MgBeMn2Ga4Mo3O16 (space group P3m1), (01-13) surface by r2SCAN (remark: may be polar) → γ_surf 1.45 J/m2
BaSrSi (space group F-43m), (331) surface by r2SCAN+rVV10 → γ_surf 0.58 J/m2
Si3C2S2 (space group P-4m2), (112) surface by r2SCAN+D4 → γ_surf 1.95 J/m2
ScHf3S6 (space group C2/m), (001) surface by r2SCAN+rVV10 → γ_surf 0.74 J/m2
YBi7Mo4O24 (space group P1), (11-1) surface by r2SCAN → γ_surf 0.58 J/m2
AlSb (space group Pm-3n), (111) surface by r2SCAN+rVV10 → γ_surf 0.39 J/m2
rutile NbO2, (110) surface by r2SCAN → γ_surf 1.10 J/m2
Mo3Re2C4 (space group R3m), (10-17) surface by r2SCAN → γ_surf 3.30 J/m2
Bi4Ta6Nb12O13 (space group P4/mmm), (001) surface by r2SCAN → γ_surf 0.37 J/m2
L10 NiPt (space group P4/mmm), (101) surface by r2SCAN → γ_surf 1.77 J/m2
Mg2SnGeSb4 (space group I-4), (102) surface by r2SCAN → γ_surf 0.53 J/m2
Hf3CN (space group R-3), (10-14) surface by r2SCAN → γ_surf 2.33 J/m2
SrHf3S6 (space group C2/m), (001) surface by r2SCAN+rVV10 → γ_surf 0.64 J/m2
Ho2Ir (space group Pnma), (010) surface by r2SCAN → γ_surf 1.13 J/m2
Cr3Al2Ge4 (space group Pmmn), (100) surface by r2SCAN → γ_surf 1.27 J/m2
La6BiS7 (space group R3), (02-21) surface by r2SCAN → γ_surf 0.61 J/m2
Ti2Ru4BeSi (space group I41/amd), (110) surface by r2SCAN → γ_surf 2.41 J/m2
VRhGe (space group F-43m), (111) surface by r2SCAN+rVV10 (remark: may be polar) → γ_surf 2.30 J/m2
Sn3W2O9 (space group P213), (210) surface by r2SCAN → γ_surf 0.29 J/m2
InGa3N4 (space group P-43m), (221) surface by r2SCAN+rVV10 (remark: may be polar) → γ_surf 2.52 J/m2
AlTaN2 (space group P63/mmc), (10-10) surface by r2SCAN → γ_surf 2.54 J/m2
Fe14CoAl (space group Cmmm), (201) surface by r2SCAN → γ_surf 2.58 J/m2
ScTiRu2 (space group P4/mmm), (110) surface by PBEsol → γ_surf 2.41 J/m2
Nb12SnGe3 (space group R-3c), (11-20) surface by r2SCAN → γ_surf 2.02 J/m2
Cs2GeCl2F2 (space group Pnma), (201) surface by r2SCAN+rVV10 → γ_surf 0.20 J/m2
Y4BiTe3 (space group Pm-3m), (100) surface by PBEsol → γ_surf 0.44 J/m2
YMg3Rh (space group P21/m), (001) surface by r2SCAN → γ_surf 0.76 J/m2
BaAg2Se2 (space group Pnma), (111) surface by r2SCAN+rVV10 → γ_surf 0.69 J/m2
Pb2SnGeTe4 (space group Cm), (11-3) surface by r2SCAN (remark: perhaps lowered by a distortion) → γ_surf 0.28 J/m2
Ta8MoGa2Sn (space group P42/mmc), (113) surface by r2SCAN → γ_surf 2.20 J/m2
AgGeSbSe3 (space group P21/c), (001) surface by r2SCAN (remark: perhaps lowered by a distortion) → γ_surf 0.16 J/m2
parsonsite (Pb2UO2(PO4)2), (010) surface by r2SCAN → γ_surf 0.35 J/m2